Calculated properties

At the r2SCAN+rVV10 shifted to the HSE06 gap level, CdBrCl (space group P3m1) shows a direct absorption edge (α = 1 μm⁻¹) of 4.35 eV, a computed absorption onset relative to the band gap of 0.15 eV, a direct absorption edge (α = 10 μm⁻¹) of 5.38 eV, an α$_{dir}$(589 nm) of 0.00 per μm and an ideal PCE at 0.5 μm absorber thickness (direct transitions only) of 0.0 %.

At the DFT-r2SCAN level, MgRhPdSn (space group F$\bar{4}$3m) shows a wavelength of the dip in reflectivity of 460 nm and a reflectivity at the dip of 31 %.

At the DFT-r2SCAN level, SrMg$_2$PtIn (space group I4mm) shows an ε″ (interband, 0.5 eV) of 73, an ε″ (interband, 0.75 eV) of 38, an ε″ (interband, 1 eV) of 27, an ε″ (interband, 1.25 eV) of 19, an ε″ (interband, 1.5 eV) of 16 and an ε″ (interband, 2 eV) of 9.0.

At the DFT-r2SCAN level, La$_2$Pd$_4$GeSi$_3$ (space group P$\bar{4}$m2) shows a magnitude of e²qQ/h at the Ge site of 51.7 MHz and a highest NQR transition frequency for Ge of 8.62 MHz.

According to DFT-r2SCAN, Co$_3$IrGa$_4$ (space group I4/mmm) has a magnetic moment per atom of 0.06 μ_B/atom.

At the DFT-r2SCAN level, LaMnC$_2$ (space group Cc) shows a N(E$_F$) of 0.34 per eV per atom.

At the r2SCAN+U level, BiNi$_2$SbO$_6$ (space group R3) shows a minimum antimony–oxygen bond distance d$_{min}$ of 1.99 Å, a minimum nickel–oxygen bond distance d$_{min}$ of 2.03 Å and a minimum bismuth–oxygen bond distance d$_{min}$ of 2.26 Å.

According to DFT-HSE06, Pa2O4S (space group R-3m) has a computed bandgap energy of 2.37 eV.

At the DFT-r2SCAN level, Ti$_5$Ta$_5$P$_6$ (space group Amm2) shows a Ti 3d PDOS per atom integrated over occupied states of 3.1, an occupied Ti 3d band centre relative to E$_F$ of -2.27 eV, a Ta 5d PDOS per atom integrated over occupied states of 4.2, an occupied Ta 5d band centre relative to E$_F$ of -2.82 eV, a P 3p PDOS per atom integrated over occupied states of 3.6 and an occupied P 3p band centre relative to E$_F$ of -5.10 eV.

According to r2SCAN+rVV10, C$_{14}$H$_8$Cl$_2$O$_2$ (space group P2/c) has a second-order elastic constant C$_{46}$ of 0.0 GPa.

At the r2SCAN+U level, Mn(AsF$_6$)$_2$ (space group I$\bar{4}$2d) shows an average electron effective mass of 0.93 mₑ.

At the r2SCAN+U level, Cu4OF6 (space group P42/nmc) shows a magnitude of e²qQ/h at the O site of 0.491 MHz and a highest NQR transition frequency for O of 0.147 MHz.